Task: estimate the vdW-DF-cx result for MnSb2(111) [Pa-3, no. 205] (11.2-Å-thick slab).
Answer: DOS within ~0.4 eV of E_F 0.678 states/eV per atom, spin polarization P close to the Fermi level -29.67 % and maximum local spin moment 3.262 μ_B

Task: estimate the rSCAN result for AgCu2Al [Pm].
Answer: DOS within ~0.4 eV of E_F 0.268 states/eV per atom

Q: What does HSE06 give for Co6PtNi2Al3 [P-1]?
A: The DOS within ~0.4 eV of E_F is 0.287 states/eV per atom, the spin polarization P close to the Fermi level is -14.87 % and the maximum local spin moment is 1.991 μ_B.

Q: What does PBEsol give for a neutral Ga-on-Y antisite in Y2Cu2Ga [C2/m] (35-atom cell)?
A: The DOS within ~0.4 eV of E_F is 0.699 states/eV per atom.

Q: What does HSE06 give for Au on the Cu site (Au_Cu) in Heusler InCu2Ce (substituted fraction x = 1/16)?
A: The DOS within ~0.4 eV of E_F is 0.303 states/eV per atom.

Task: estimate the r²SCAN+rVV10 result for Ga on the Ni site (Ga_Ni) in Ni2HfSi2 [I4/mmm, no. 139] (substituted fraction x = 1/10).
Answer: DOS within ~0.4 eV of E_F 0.410 states/eV per atom

Task: estimate the r2SCAN result for Ni3Ru2Cu2Mo [Pmm2, no. 25].
Answer: DOS within ~0.4 eV of E_F 1.062 states/eV per atom, Voigt–Reuss–Hill shear modulus 72.14 GPa, Young's modulus E in the Hill approximation 196.2 GPa, energy of mixing ΔE_mix (reference states: MoRu4Ni3 and MoCu4Ni3, both in space group Pmm2) 36.91 meV atom⁻¹, Poisson's ratio (Hill) 0.360 and aggregate compressional wave velocity V_P 5.694 km/s

Q: What does HSE06 give for Ni2BaGe [P63/mmc, no. 194]?
A: The DOS within ~0.4 eV of E_F is 0.511 states/eV per atom.